First-principles data

Q: What does WC give for Hf2S (P63/mmc) (-0.8% uniaxial strain along [1-100]) (remark: doubtful)?
A: The density of states within about 0.2 eV of the Fermi energy is 0.509 states/eV per atom.